Computed values

* TiSeS in No. 74: DFT-PBE atomic volume 21.4 Å³/atom
* Mg2AsTe2 in P63/mmc, at 1.5 GPa: TPSS atomic volume 24.6 Å³/atom
* SnGeO3 in C2/m, -0.75% biaxial strain in the (001) plane: r2SCAN+D3(BJ) atomic volume 13.5 Å³/atom
* In3ScAl2N6 in No. 157, -1.6% uniaxial strain parallel to [11-20]: DFT-PBE atomic volume 13.8 Å³/atom
* Sc3Ga2N5 in No. 139, -2.4% isotropic strain within the (001) plane: DFT-PBE atomic volume 10.6 Å³/atom
* Li2RhAlO4 in No. 164: DFT-PBEsol atomic volume 10.7 Å³/atom
* SnGe in No. 186: DFT-PBE atomic volume 30.0 Å³/atom
* HfCo4Al8 in No. 139: DFT-PBEsol atomic volume 13.5 Å³/atom